{"compound": "H_i in a-InGaZnO4 (quench rate 3 K/ps)", "system": "Δμ = 0 relative to ½H2, EF = CBM, sample 8 with 168 atoms", "method": "r²SCAN", "remark": "a learned potential made the glass; not checked against measurements; includes a lasting rearrangement of the glass", "formation energy at the energetically preferred site for a hydroxyl beside a pair of trapped electrons, net charge -1 [eV]": 0.61}